{"formula": "PdTa", "sg": "P4/nmm", "case": "-2% uniaxial strain along [100]", "xc": "DFT (r2SCAN)", "electronic density of states near the Fermi level (within about 0.2 eV) [states/eV per atom]": 0.527, "mean Fermi velocity ⟨vF⟩ [10⁵ m/s]": 4.638, "elastic strain energy [meV per atom]": 2.315, "uniaxial stress (tension positive) [GPa]": -2.325}
{"formula": "NbAu4", "sg": "I4/m", "xc": "hybrid DFT (HSE06)", "electronic density of states near the Fermi level (within about 0.2 eV) [states/eV per atom]": 0.609}
{"formula": "Pb4Pt3RhLa2", "sg": "P-4m2", "xc": "DFT (r2SCAN)", "remark": "doubtful", "electronic density of states near the Fermi level (within about 0.2 eV) [states/eV per atom]": 0.621}
{"formula": "CoKBr3", "sg": "P6_3/mmc", "case": "spins ferromagnetic", "xc": "PBEsol+SOC", "electronic density of states near the Fermi level (within about 0.2 eV) [states/eV per atom]": 0.881, "maximum spin magnetic moment on a single atom [μB]": 2.397, "maximum absolute site-resolved orbital moment m_orb [μB]": 0.283}
{"formula": "Co8Ir", "sg": "I4/mmm", "case": "at 4 GPa", "xc": "DFT (r2SCAN)", "electronic density of states near the Fermi level (within about 0.2 eV) [states/eV per atom]": 0.787, "electron spin polarization in an energy window around EF [%]": -68.04, "maximum spin magnetic moment on a single atom [μB]": 1.995}
{"formula": "InGa3As3Bi", "sg": "R3m", "xc": "DFT (PBEsol)", "electronic density of states near the Fermi level (within about 0.2 eV) [states/eV per atom]": 0.180}
{"formula": "AlCu2Sr2", "sg": "R-3m", "case": "+2.4% biaxial strain in the (0001) plane", "xc": "DFT (PBEsol)", "electronic density of states near the Fermi level (within about 0.2 eV) [states/eV per atom]": 0.674, "elastic strain energy [meV per atom]": 11.78, "mean in-plane stress σ∥ (positive = tensile) [GPa]": 2.541}
{"formula": "V5Ti", "sg": "P-3m1", "xc": "DFT (PBEsol)", "electronic density of states near the Fermi level (within about 0.2 eV) [states/eV per atom]": 1.769}
{"formula": "MnIr2Al4", "sg": "R-3m", "xc": "DFT (LDA)", "electronic density of states near the Fermi level (within about 0.2 eV) [states/eV per atom]": 0.374, "electron spin polarization in an energy window around EF [%]": -21.94, "maximum spin magnetic moment on a single atom [μB]": 2.847}
{"formula": "TiWS2Se2", "sg": "P-6m2", "case": "+1.2% biaxial strain in the (0001) plane", "xc": "r2SCAN+D3(BJ)", "remark": "doubtful: the average over energy may be far from the value at the Fermi level itself, and can even change the other way", "electronic density of states near the Fermi level (within about 0.2 eV) [states/eV per atom]": 0.462}
{"formula": "Ni3CoZr2Ge3", "sg": "Amm2", "case": "-1% biaxial strain in the (001) plane", "xc": "DFT (PBEsol)", "electronic density of states near the Fermi level (within about 0.2 eV) [states/eV per atom]": 0.636, "elastic strain energy [meV per atom]": 3.143, "mean in-plane stress σ∥ (positive = tensile) [GPa]": -3.723}
{"formula": "GaCo4Pt4", "sg": "I4/mmm", "xc": "HSEsol", "electronic density of states near the Fermi level (within about 0.2 eV) [states/eV per atom]": 0.320, "electron spin polarization in an energy window around EF [%]": -27.31, "maximum spin magnetic moment on a single atom [μB]": 2.351}